First-principles data

rev-vdW-DF2//r2SCAN+rVV10 run on RuAl(110) surface carrying 4.0 adsorbed sulfur atoms per nm², with no adsorbates beforehand, reaction 1/2 S2(g) → S(surface), 1.00 nm² supercell (remark: r2SCAN+rVV10 missed its lab check; r2SCAN+rVV10's magnetism here may be an artefact) finished: integral reaction energy at this coverage, averaged from zero coverage = -3.00 eV, coverage-averaged reaction energy, 1.0 nm⁻² → this coverage = -3.04 eV